Calculated properties

* CaScTaPt2 (I-4m2, #119): HISS calculated Eg 0.00 eV
* Ti2SiO6 (C2, #5): HSE06 calculated Eg 5.47 eV
* TaNb4 (I4/m): PBEsol calculated Eg 0.00 eV
* Au4In7Cu (P-43m, #215): HSE06 calculated Eg 0.00 eV
* BaIrSiO6 (P312, #149): HSE06 (remark: doubtful) calculated Eg 0.96 eV
* Pd2In3 (P-3m1), +1.2% uniaxial strain along [0001]: TM calculated Eg 0.00 eV
* Ca4NPSe (Cmcm, #63): HSE06 calculated Eg 1.69 eV
* ScFe (Pm-3m): r2SCAN+SOC calculated Eg 0.00 eV
* Ca2AsI (R-3m, #166): HSEsol calculated Eg 2.09 eV
* HfNi4Ga (Cmmm, #65): BEEF-vdW calculated Eg 0.00 eV
* YSH (P63/mmc), -1% biaxial strain in the (11-20) plane: HSE06 calculated Eg 2.79 eV
* IrAg2CuAl4 (P3m1, #156), under uniaxial strain of +1.6% in the [11-20] direction: HSE06 calculated Eg 0.00 eV
* Ti2Ru3Bi2 (R3m, #160), at the lattice parameters of Ti2Ru3Sb2: PBEsol calculated Eg 0.27 eV
* rhombohedral Al4C3 (R-3m), -4.5% uniaxial strain along [1-100]: r2SCAN calculated Eg 1.02 eV; vs experiment: unstrained Al4C3 (R-3m): band gap 3.0 eV (approximate value)
* Rb2Ag2ThO4 (C2/m, #12): HSE12 calculated Eg 3.82 eV
* CsPOBrCl3 (P1): TPSS calculated Eg 2.93 eV
* Pt2S3Te (P3m1), +3% biaxial strain in the (0001) plane, other dimensions held: LDA+SOC calculated Eg 0.00 eV
* ScPd2Cu (I4/mmm): HSE06 calculated Eg 0.00 eV
* CoAuSn4 (P4/mmm, #123): HSE03 calculated Eg 0.00 eV
* Hf2N2S (Immm, #71): RS-DDH calculated Eg 3.08 eV
* SiGe (R3, #146), 2.5 GPa: HSE06 calculated Eg 0.00 eV; vs experiment: Si0.5Ge0.5 (alloy, amorphous): optical gap 1.43 eV (film, hydrogenated a-Si,Ge:H, about 50 at.% Ge, magnetron sputtered, Tauc plot)
* cesium tetrahydridoborate (CsBH4) (F-43m, #216): SCAN+rVV10 calculated Eg 5.93 eV
* Hf2CuGa (Amm2, #38): HISS calculated Eg 0.00 eV
* Sc2GaN3 (I4/mmm), at 3 GPa: HLE16 calculated Eg 0.78 eV
* MgTiPtCu (F-43m, #216): HSE06 calculated Eg 0.00 eV
* ZrTaZn (Imma, #74), at the lattice parameters of ZrTaAl: HSE06 calculated Eg 0.00 eV
* KRbCdZn2Se4 (Cm): PBEsol calculated Eg 1.30 eV
* CoNiZn2 (P4/mmm, #123): PBEsol+DMFT calculated Eg 0.00 eV
* Ca2Y2AgAuSe2Te4 (Amm2, #38), at the lattice parameters of Sr2Y2AgAuSe2Te4: HSE06 calculated Eg 1.61 eV
* ditantalum pentoxide (Ta2O5) (Cmmm, #65), sheared by +2.4% between the [100] and [010] axes: HSE06 calculated Eg 3.65 eV; vs experiment: unstrained Ta2O5 (phase not stated): band gap 4.0 eV
* AlBAs2 (P-4m2, #115), under uniaxial strain of +1.6% in the [001] direction: PBEsol calculated Eg 0.46 eV
* InGaAl2P4 (P-42m, #111), +2.4% [001] uniaxial strain, lateral dimensions fixed: HSE06 calculated Eg 2.18 eV